Calculated properties

tetragonal HfNi15Sn4 (P4/mmm, #123) was studied in r2SCAN, where its minimum Hf–Ni interatomic distance equals 2.60 Å, its Ni–Ni nearest-neighbor distance equals 2.60 Å and its minimum Ni–Sn interatomic distance equals 2.60 Å.